When interstitial H at the coincidence interface of Pnma NiSi(010) with two sheets of graphene (interfacial area of 1.13 nm² per solute, 4:21 surface-cell matching, rotated 12.6°, strains of 2.4% and 1% applied to the graphene) is calculated with r2SCAN+rVV10 (remark: not checked against measurements; an idealized interface, with no sites tried inside the graphene), the energy of the solute at its most stable segregation site minus that at an interstitial site in bulk NiSi is -1.59 eV.